Within r²SCAN, a dilute solid solution of rhenium in HfN2Y (No. 166) is found to have a heat of solution of Re of 2.62 eV, a heat of solution of Re at saturation of 2.62 eV and a change of volume by one atom of Re of -4.4 Å³.